Calculated properties

According to transition-state theory on RPBE//r2SCAN+rVV10, the reaction Sn-O-H* + HfCl4 → Sn-O-HfCl3* + HCl (next cycle's ligand exchange; following O-H* + SnCl4 → O-SnCl3* + HCl and then O-SnCl3* + H2O → O-SnCl2(OH)* + HCl and then O-SnCl2(OH)* + H2O → O-SnCl(OH)2* + HCl and then O-SnCl(OH)2* + H2O → O-Sn(OH)3* + HCl; the grafted Sn is bonded to one O and one OH of the surface) on α-cristobalite SiO2(101) with 4.9 single silanols per nm² (1.63 nm² cell) (remark: r2SCAN+rVV10 missed its lab check on barriers; a lower path may exist; the products lie above the transition state) has a base-10 logarithm of the rate constant (s⁻¹) at 100 °C, with the adsorbed state as the initial state of 0.7, a base-10 logarithm of the rate constant (s⁻¹) at 200 °C, with the adsorbed state as the initial state of 3.4, a base-10 logarithm of the rate constant (s⁻¹) at 300 °C, with the adsorbed state as the initial state of 5.2 and a base-10 logarithm of the rate constant (s⁻¹) at 400 °C, with the adsorbed state as the initial state of 6.5.
According to transition-state theory on RPBE//r2SCAN+rVV10, the reaction H* + H* → H2(g) (recombinative desorption) at the two atoms of one dimer (Si-H and Si-H) on otherwise clean silicon(001)-2×1, strained by −3.0% in-plane (2.22 nm² surface cell) (remark: r2SCAN+rVV10 missed its lab check on barriers) has a log10(k/s⁻¹) at 400 °C of -3.2, a log10(k/s⁻¹) at 600 °C of 0.6, a log10(k/s⁻¹) at 800 °C of 3.0 and a log10(k/s⁻¹) at 1000 °C of 4.7.
According to transition-state theory on r2SCAN+rVV10, the reaction aniline → NHPh* + H* (dissociative adsorption) on bare W(110) (1.13 nm² cell) (remark: this method missed its lab check on barriers) has a base-10 logarithm of the rate constant (s⁻¹) at 100 °C, with the adsorbed state as the initial state of 3.2, a base-10 logarithm of the rate constant (s⁻¹) at 200 °C, with the adsorbed state as the initial state of 5.4, a base-10 logarithm of the rate constant (s⁻¹) at 300 °C, with the adsorbed state as the initial state of 6.8 and a base-10 logarithm of the rate constant (s⁻¹) at 400 °C, with the adsorbed state as the initial state of 7.8.
According to transition-state theory on rev-vdW-DF2//r2SCAN+rVV10, the etch step (*Ge)(*GeH)2GeF + HF(g) + HF(g) → (*Ge)(*GeH)GeF2 + *GeH2 + HF(g) (HF breaking the Ge-Ge chain bond, with a second HF as the proton's relay) on Ge(110), with one H on each top Ge atom (1.36 nm² cell) (remark: r2SCAN+rVV10 missed its lab check on barriers) has a log10 of the forward rate constant (s⁻¹) at 25 °C, starting from the adsorbed reactant of -20.8, a log10 of the forward rate constant (s⁻¹) at 250 °C, starting from the adsorbed reactant of -6.6 and a log10 of the forward rate constant (s⁻¹) at 600 °C, starting from the adsorbed reactant of 0.9.
At the transition-state theory on HSE06-D3(BJ)//r2SCAN+rVV10 with a CCSD(T) cluster correction level, the etch step (*N)2(*NH)Si(OH) + HF(g) + H2O(g) → (*N)2SiF(OH)···*NH2 + H2O(g) (HF adding across the Si-N back bond (to *NH), with H2O as the proton's relay) on β-Si3N4(0001) with 6.0 NH2 and 6.0 NH per nm² (1.50 nm² cell) (remark: r2SCAN+rVV10 missed its lab check on barriers; the products lie above the transition state) shows a log10 of the forward rate constant (s⁻¹) at 25 °C, starting from the adsorbed reactant of -11.0, a log10 of the forward rate constant (s⁻¹) at 250 °C, starting from the adsorbed reactant of -1.2 and a log10 of the forward rate constant (s⁻¹) at 600 °C, starting from the adsorbed reactant of 4.0.
According to transition-state theory on rev-vdW-DF2//r2SCAN+rVV10, the reaction GeH3* → GeH* + H2(g) (elimination from an adsorbed fragment; the group's H leaves with one of its own H atoms) at the two atoms of one dimer (Ge-GeH3 and Ge-H) on otherwise hydrogen-covered silicon (001)-(2×1) surface (2.36 nm² surface cell) (remark: not checked against measurements; a lower path may exist) has a log10(k/s⁻¹) at 400 °C of 1.3, a log10(k/s⁻¹) at 600 °C of 4.1, a log10(k/s⁻¹) at 800 °C of 5.8 and a log10(k/s⁻¹) at 1000 °C of 7.1.